DFT results

| Compound | Space group | Case | Functional | Remark | Electron band mass [m_e] | experiment |
|---|---|---|---|---|---|---|
| InGaCdO$_4$ (indium gallium cadmium oxide) | R3m | - | r2SCAN+SOC | - | 0.18 | - |
| CrMoO$_6$ (chromium molybdenum oxide) | Pm | - | rVV10 | doubtful | 1.40 | - |
| Ga4Al2P5Sb | Cm | +1.6% biaxial strain in the (010) plane | PBEsol | doubtful | 0.32 | - |
| HfZr$_2$SnO$_8$ (hafnium zirconium tin oxide) | P-4m2 | - | PBEsol | - | 0.45 | - |
| α-cristobalite SiO2 | P41212 | +2.4% uniaxial strain along [100] | PBEsol | - | 0.55 | SiO2 (amorphous): electron mass 0.5 m_e (film, tunnelling effective mass, thermally grown thin oxide, Fowler-Nordheim tunnelling) |
| HfZr$_2$SiO$_8$ | I-4 | - | PBEsol | - | 2.85 | - |
| Li$_3$Sb (lithium antimonide) | Fm-3m | +1.2% biaxial strain parallel to (111) | PBE | - | 0.36 | - |
| MgZnSeTe | Pmm2 | +1.5% biaxial strain parallel to (001) | r²SCAN | - | 0.17 | - |
| Cs$_4$BiSbCl$_{12}$ | P-3m1 | - | PBE | doubtful: the gap is so narrow that the bands may be inverted | 1.61 | - |
| matlockite-type SrFBr | P4/nmm | - | LDA | - | 0.50 | - |
| Al$_4$Se$_3$S | P3m1 | - | r²SCAN | - | 0.70 | - |
| Si$_2$C$_3$ | I-4m2 | uniaxially strained by +1.2% along [001] | LDA | - | 0.37 | - |